Calculated properties

| crystal | case | method | remark | ¹⁷O C_Q [MHz] |
|---|---|---|---|---|
| reduced-density amorphous InGaZnO4 (ρ = 5.24 g cm⁻³) | O atom (bonded to 1 In and 2 Ga; 3.15 Å from the defect) at an O vacancy holding one H (charge -1; as H on metal; the missing O was bonded to 2 Ga and 2 Zn; nearest metals Ga at 1.8 Å, Zn at 2.5 Å, Ga at 2.9 Å, In at 3.3 Å and Zn at 3.5 Å) | LAK on r²SCAN geometries | such values missed their lab check; a learned potential made the glass; it may ionize in a larger cell; metals trap two of the electrons, and in HSE06 such forms are almost never as stable as charge +1; includes a lasting rearrangement of the glass | 4.82 |